crystal; space group; method; result
C₁₅H₁₉NO₂S; P-1; r2SCAN+rVV10; "S NQCC (absolute value) 3.55 MHz; highest S NQR frequency 1.85 MHz"
radium protactinium sulfide RaPa₂S₆; P-31m; r2SCAN+rVV10; "S NQCC (absolute value) 1.84 MHz; highest S NQR frequency 0.929 MHz"
potassium barium lanthanum fluoride KBaLaF₆; P-6; r²SCAN; "Ba NQCC (absolute value) 30.3 MHz; highest Ba NQR frequency 15.1 MHz; EFG tensor eigenvalue V_zz for La -8.37 ×10²¹ V/m²; η_Q(La) 0.00; La NQCC (absolute value) 41.7 MHz; highest La NQR frequency 8.93 MHz"
BaSrZn10; Pmmm; r²SCAN; "Sr NQCC (absolute value) 5.86 MHz; highest Sr NQR frequency 0.892 MHz"
Ca-Zn-Ga compound Ca₂Zn₃Ga₂; C2/m; r²SCAN; "Ga NQCC (absolute value) 25.6 MHz; highest Ga NQR frequency 14.7 MHz"
hafnium ruthenium aluminum germanide Hf₃RuAl₃Ge₂; P-62m; r²SCAN; "Al NQCC (absolute value) 9.68 MHz; highest Al NQR frequency 2.81 MHz; EFG tensor eigenvalue V_zz for Ge -4.78 ×10²¹ V/m²; η_Q(Ge) 0.00; Ge NQCC (absolute value) 22.7 MHz; highest Ge NQR frequency 3.78 MHz"
LaRu2AsN; Cmcm; r²SCAN; "Ru NQCC (absolute value) 37.3 MHz; highest Ru NQR frequency 11.1 MHz; EFG tensor eigenvalue V_zz for As 0.52 ×10²¹ V/m²; η_Q(As) 0.51; As NQCC (absolute value) 3.88 MHz; highest As NQR frequency 2.02 MHz"
ScK₂Te₃O₁₂; R-3m; r²SCAN; "Sc NQCC (absolute value) 1.07 MHz; highest Sc NQR frequency 0.229 MHz; EFG tensor eigenvalue V_zz for Te -22.8 ×10²¹ V/m²; η_Q(Te) 0.19"
SrAl; R-3m; r2SCAN+rVV10; "Al NQCC (absolute value) 5.84 MHz; highest Al NQR frequency 1.75 MHz"
ordered BaZnGe₀.₅Si₀.₅; P-6m2; r²SCAN; "Ge NQCC (absolute value) 16.7 MHz; highest Ge NQR frequency 2.79 MHz; EFG tensor eigenvalue V_zz for Si -1.38 ×10²¹ V/m²; η_Q(Si) 0.00"
InOF; Pmmn; r2SCAN+rVV10; "O NQCC (absolute value) 2.18 MHz; highest O NQR frequency 0.647 MHz; EFG tensor eigenvalue V_zz for F 7.08 ×10²¹ V/m²; η_Q(F) 0.80"
LaHfAs2; R-3m; r²SCAN; "Hf NQCC (absolute value) 318 MHz; highest Hf NQR frequency 68.2 MHz; EFG tensor eigenvalue V_zz for As -0.95 ×10²¹ V/m²; η_Q(As) 0.00; As NQCC (absolute value) 7.15 MHz; highest As NQR frequency 3.58 MHz"